Computed values

gaseous [ZnF2]2 (name: zinc difluoride dimer) was studied in binary-encounter-Bethe (BEB) theory on Hartree-Fock orbitals with an ωB97M-V threshold (remark: not checked against measurements; its ionization threshold is unsure), where its Maxwellian-averaged ionization rate coefficient at an electron temperature of 2 eV equals 2.9e-17 m³/s, its Maxwellian-averaged ionization rate coefficient at an electron temperature of 3 eV equals 4.2e-16 m³/s, its Maxwellian-averaged ionization rate coefficient at an electron temperature of 5 eV equals 4.4e-15 m³/s and its Maxwellian-averaged ionization rate coefficient at an electron temperature of 10 eV equals 3.5e-14 m³/s. Within PBEsol (partly with r2SCAN force constants) + T-matrix and Boltzmann transport, a substitutional Ni impurity at the Mg site in rock-salt MgO (charge +2, no free-carrier scattering) (remark: the same calculation in r2SCAN missed its lab check on dopants that give free carriers; the defect's scattering is probably a little low) is found to have a defect concentration nd that lowers κL by 10% at 300 K of 4.2e+19 cm⁻³ and a defect concentration nd that lowers κL by 50% at 300 K of 7.3e+20 cm⁻³. A substitutional Sn impurity at the Si site in orthorhombic Si₂N₂O (No. 36) (charge -1, spin 1/2, about C1 symmetry, nucleus: Si with 1 O at 1.62 Å and 3 N at 1.72 to 1.75 Å, 3.02 Å from the atom with the most spin) was studied in HSE06 (remark: this charge is never the stable one; the isotropic part lacks core polarization), where its A_iso(²⁹Si) equals 12.0 MHz and its axial spin-dipolar term b of the ²⁹Si A-tensor (A∥ = a_iso + 2b) equals -0.81 MHz. Within harmonic transition-state theory on rev-vdW-DF2, the decomposition of surface-bound Ru(C₂H₄)F₄ to surface-bound RuF₄ and C₂H₄ on aluminum-terminated RuAl(100) (remark: this method missed its lab check on barriers; only an estimate, as no saddle converged) is found to have a log₁₀ of the forward rate constant kf (s⁻¹) at 200 °C of 4.3, a log₁₀ of the forward rate constant kf (s⁻¹) at 300 °C of 6.2, a log₁₀ of the forward rate constant kf (s⁻¹) at 400 °C of 7.6 and a log10 of the backward rate constant in site⁻¹ s⁻¹ at 300 °C and unit coverages of 8.2. the aqueous cleavage of the Si-Si bond of SiF2-Si on an edge of a ten-atom cage cut from silicon and capped with H, as on a (100) face (a cluster model of silicon) by HF (3 further explicit waters, etchant at 1 mol/L, associative path) was studied in PBE0-D3(BJ)/SMD//B3LYP-D4 (remark: this method missed its lab check; the change with temperature is unreliable; B3LYP-D4 and ωB97M-V disagree, so the saddle may be misplaced), where its log₁₀(k_TST/s⁻¹) per bond (80 °C, [etchant] = 1 M) equals 1.6. Within HSE06, cation-codoped polar orthorhombic HfO₂ containing Gd (6.25% of cation sites) and Ta (6.25% of cation sites) (stress-free, one quasi-random Hf28Gd2Ta2O64 cell) (remark: not checked against measurements) is found to have an ε∞ (mean) of 4.45. Within RPBE//rev-vdW-DF2, the conversion of adsorbed CCCH₂O and adsorbed oxygen into adsorbed CCCHO and adsorbed OH on Cu(111) is found to have an activation energy Ea (reference: reactants adsorbed separately) of 0.81 eV. The reaction As (second layer) + Si (top layer) → As (top layer) + Si (second layer) (direct exchange between the top two layers; the two bonded atoms swap places directly, with no adatom or vacancy to help) on clean Si(001)-2×1, strained by +3.0% in its plane (2.51 nm² cell) was studied in transition-state theory on rev-vdW-DF2//r2SCAN+rVV10 (remark: not checked against measurements; a bare dimer is flat rather than buckled in some state; a higher saddle may lie on the way; a structure isn't fully relaxed; its electronic state is in doubt; on this stretched face a flat dimer may be lower), where its log10 of the rate coefficient for crossing the barrier, in s⁻¹, at 400 °C equals 4.5, its log10 of the rate coefficient for crossing the barrier, in s⁻¹, at 600 °C equals 6.5, its log10 of the rate coefficient for crossing the barrier, in s⁻¹, at 800 °C equals 7.7 and its log10 of the rate coefficient for crossing the barrier, in s⁻¹, at 1000 °C equals 8.6. Within RPBE//rev-vdW-DF2, SiBrI2 adsorbed on Si-terminated tetragonal MoSi2(112) (remark: the same calculation in rev-vdW-DF2 missed its lab check) is found to have a formation energy referenced to gas-phase HBr, SiH₄, HI and H₂ of -2.46 eV. Within rev-vdW-DF2//PBE0-D3(BJ), the gas-phase reaction Al(CH3CH(CH2)CH3)I2 → Al(CH3)I2 + CH3CHCH2 (remark: not checked against measurements) is found to have a ΔrH(298 K) of 76.8 kJ mol⁻¹. a free-standing (001) slab of monoclinic (P21/c) Hf₀.₅Zr₀.₅O₂ with 6 cation layers (Hf and Zr in alternate planes, at -1.5% biaxial strain, bare) was studied in r2SCAN+rVV10 (remark: not checked against measurements), where its avg. cation Bader charge, cation layer no. 1 from higher-vacuum-level surface equals 2.59 e, its avg. cation Bader charge, cation layer no. 2 from higher-vacuum-level surface equals 2.66 e, its avg. cation Bader charge, cation layer no. 3 from higher-vacuum-level surface equals 2.66 e, its avg. cation Bader charge, cation layer no. 4 from higher-vacuum-level surface equals 2.66 e, its avg. cation Bader charge, cation layer no. 5 from higher-vacuum-level surface equals 2.66 e and its avg. cation Bader charge, cation layer no. 6 from higher-vacuum-level surface equals 2.59 e. Within ωB97X-D3(BJ), the gas-phase oxidative addition MoCp2 + HI → MoHCp2I is found to have a Hirshfeld charge of the molybdenum atom in the product of 0.39 e. initially clean, siloxane-capped alpha-quartz SiO₂(0001) after adsorption of 4.9 × 10¹⁴ HBr molecules/cm² (1.44 nm² cell) was studied in r2SCAN+rVV10 (remark: a rebuilt layer, which a real surface needn't reach), where its avg. Bader partial charge, added H on 1 O equals 0.62 e and its d(H-O), mean for added H bonded to 1 O equals 0.966 Å. An O atom (bonded to 3 In and 1 Ga; 3.38 Å from the defect) at interstitial H (charge -1; as a hydroxyl; nearest metals In at 2.6 Å, Ga at 2.7 Å, In at 2.7 Å, In at 3.1 Å and Zn at 3.2 Å) in amorphous In-Ga-Zn oxide (In:Ga:Zn = 10:1:1) was studied in r2SCAN (remark: such values missed their lab check; a learned potential made the glass; metals trap two of the electrons, and in HSE06 such forms are almost never as stable as charge +1; includes a lasting rearrangement of the glass; the sign means little, as η is near 1), where its ¹⁷O quadrupole coupling C_Q (eQV_zz/h) equals -2.17 MHz and its quadrupolar asymmetry parameter ηQ equals 0.90. Within transition-state theory on RPBE//r2SCAN+rVV10, the reaction O-H* + O-SiCl3* → (O)2SiCl2* + HCl (later ligand exchange; following O-H* + SiCl4 → O-SiCl3* + HCl; the grafted Si is bonded to one O of the surface) on amorphous InGaZnO4 with 6.9 OH per nm² (1.16 nm² cell) (remark: r2SCAN+rVV10 missed its lab check on barriers; may be largely strain; one patch of a glass that a learned potential made) is found to have a log10 of the rate coefficient for crossing the barrier, in s⁻¹, at 100 °C of -1.3, a log10 of the rate coefficient for crossing the barrier, in s⁻¹, at 200 °C of 1.3, a log10 of the rate coefficient for crossing the barrier, in s⁻¹, at 300 °C of 2.9 and a log10 of the rate coefficient for crossing the barrier, in s⁻¹, at 400 °C of 4.1. Within binary-encounter-Bethe (BEB) theory on Hartree-Fock orbitals with an ωB97M-V threshold, gaseous Ga(SiH3)2 (name: bis(silyl)gallium) (remark: not checked against measurements) is found to have a total EI cross section (50 eV) of 12.5 Å², a total EI cross section (70 eV) of 12.5 Å², a total EI cross section (100 eV) of 11.5 Å², a total EI cross section (200 eV) of 8.63 Å², a total EI cross section (500 eV) of 4.96 Å² and a total EI cross section (1000 eV) of 3.03 Å². the gas-phase dissociative electron attachment e⁻ + Nb(O)Me → NbO⁻ + CH3 was studied in ωB97M-V//ωB97X-D3(BJ) (remark: not checked against measurements), where its thermochemical threshold Eth(0 K) equals 1.47 eV. a freestanding (11-20)-oriented α-Al₂O₃ (corundum structure, R-3c) film 10 cation layers thick (indexed on a 4.8 × 4.8 × 13.0 Å cell, bare) was studied in one-shot HSE06 on r2SCAN+rVV10 orbitals and geometries (remark: not checked against measurements), where its surface energy per unit area (mean of both faces) equals 2.12 J/m^2 and its energy relative to the bulk α (corundum, R-3c) phase equals 235.7 meV per cation. Within r2SCAN+rVV10, a vacuum-separated HfO₂ (101) slab containing 8 cation planes and constructed from the non-centrosymmetric orthorhombic structure (space group Pca2_1) (polar axis c, with 3 NH3 taken up on each face per 36 Å² cell) (remark: not checked against measurements; it may have no barrier to the lower form; only metastable) is found to have a mean cation Bader charge QB in cation layer 1 from the positively polarised surface of 2.61 e, a mean cation Bader charge QB in cation layer 2 from the positively polarised surface of 2.66 e, a mean cation Bader charge QB in cation layer 3 from the positively polarised surface of 2.66 e, a mean cation Bader charge QB in cation layer 4 from the positively polarised surface of 2.66 e, a mean cation Bader charge QB in cation layer 5 from the positively polarised surface of 2.66 e and a mean cation Bader charge QB in cation layer 6 from the positively polarised surface of 2.66 e. Within optB88-vdW//rev-vdW-DF2, Rh(acac)(CO)2 adsorbed on Rh(111) (acac: acetylacetonate) (remark: the same calculation in rev-vdW-DF2 missed its lab check) is found to have an adsorption energy E_ads (negative = bound) of -3.27 eV and a reaction energy to form it from solid rhodium and gaseous CH₄, H₂O and H₂ of 6.08 eV. the dissociation of adsorbed H₂ into 2 adsorbed H atoms on Ir(111) at an EtCp coverage of 2.5 nm⁻² (1.61 nm² cell) was studied in harmonic transition-state theory on r2SCAN+rVV10//rev-vdW-DF2 (remark: the same calculation in rev-vdW-DF2 missed its lab check on clean surfaces' barriers; it may split as it lands; the saddle is mainly another motion than the bond's breaking), where its log₁₀ of the forward rate constant kf (s⁻¹) at 200 °C equals 8.4, its log₁₀ of the forward rate constant kf (s⁻¹) at 300 °C equals 9.0 and its log₁₀ of the forward rate constant kf (s⁻¹) at 400 °C equals 9.4. the gas-phase EI fragmentation YH₃ + e⁻ → [YH₂]⁺ + H + 2e⁻ was studied in PBE0-D3(BJ)//ωB97X-D3(BJ) (remark: not checked against measurements), where its thermochemical threshold Eth(0 K) equals 9.11 eV. O vacancy near the amorphous Al₂O₃/amorphous SiO₂ interface (2.1 Å into the amorphous Al2O3 from interface 2, at a site bonded to 3 Al) was studied in TASK (remark: one site in one model; a metastable level in HSE06; the same calculation in HSE06 missed its lab check), where its Fermi level above the amorphous Al₂O₃ VBM at which charge states 0 and -1 have equal formation energy equals 4.64 eV and its Fermi level above the amorphous Al₂O₃ VBM at which charge states -1 and -2 have equal formation energy equals 4.72 eV. cubic Au (No. 225) (in shear on (110) along [001], other stresses relaxed) was studied in r2SCAN (remark: past the first instability in r2SCAN), where its smallest gold–gold separation at maximum stress between atoms that were neighbours at zero strain equals 2.82 Å and its length of the longest original Au–Au bond at the stress maximum equals 3.12 Å. Within r2SCAN+rVV10 on rescaled rev-vdW-DF2 geometries, stepped Ru(10-15) with one Ru atom at a depth of 3.9 Å replaced by Si (remark: the same calculation in rev-vdW-DF2 missed its lab check on pure metals) is found to have a Si_Ru defect formation energy with chemical potentials from solid Si and solid Ru of -0.48 eV. Within HISS, a single O₂ molecule in an interstitial position in amorphous 1:2 Ga-Zn oxide (at a site beside a void where it rests at charge 0 as a triplet O2 molecule, with O bonded to no metal, and O bonded to no metal) (remark: a learned potential made the glass; not checked against measurements, and a related check on crystals missed; one site in one model) is found to have a (0/-2) level's depth below the conduction band minimum of 1.06 eV. the gas-phase dissociative ionization e⁻ + CH2tBu → CH3C(CH)(CH3)2⁺ (rearranged) + H + 2 e⁻ (parent molecule: neopentyl radical) was studied in B2GP-PLYP-D3(BJ)//ωB97X-D3(BJ) (remark: not checked against measurements), where its thermochemical threshold Eth(0 K) equals 9.72 eV. the gas-phase dissociative ionization e⁻ + BMe2(OAc) → BMe(OAc) + CH3⁺ + 2 e⁻ was studied in ωB97M-V//ωB97X-D3(BJ) (remark: not checked against measurements), where its thermochemical threshold Eth(0 K) equals 13.28 eV. Within r2SCAN+rVV10, a C atom (bonded to 3 H and N; one of 6 alike) of intact adsorbed HfCp(NMe2)3 on clean c-TaN(100) with a distorted structure (coverage 0.65 per nm²) (remark: the thin slab distorts; the surface is metastable, as it has a lower form; a bond of the surface opens) is found to have a min. C-H bond distance of 1.09 Å, a longest C–H bond length of 1.10 Å, a d(C–N) of 1.47 Å and a height above the topmost non-hydrogen atom of the adsorbate-free surface of 2.2 Å. substitutional Si_(1−x)Tl_x (Fd-3m, x = 3.12%, [Tl] = 1.5×10²¹ cm⁻³) (periodic array of neutral dopants, at the undoped r2SCAN lattice, no spin-orbit coupling) was studied in r2SCAN (remark: not checked against measurements), where its depth of EF below the valence-band edge for rigid undoped-host bands with the same hole count equals 0.396 eV and its g(EF) of the undoped host in the rigid-band model at equal hole concentration equals 6.3e+21 per eV per cm³. Within DD-PBE0 on r2SCAN geometries, cobalt interstitial in amorphous SiO₂ (charge -1, Fermi level at mid-gap, mean over cells' lowest sites) (remark: not checked against measurements; a learned potential made the glass) is found to have an E_sol vs. isolated Co atom of 2.53 eV. Within HSE06-D3(BJ)//r2SCAN+rVV10, the reaction AsH3(g) → AsH2* + H* (dissociative adsorption) at two neighbouring rebonded atoms at a step's foot (bare Si and bare Si) on bare Si(001)-(2×1) surface with rebonded SB steps (4.73 nm² cell) (remark: not checked against measurements; the steps were kept buckled, though a level form with spins is lower in some methods) is found to have an E_ads before reaction (negative = bound) of -0.59 eV.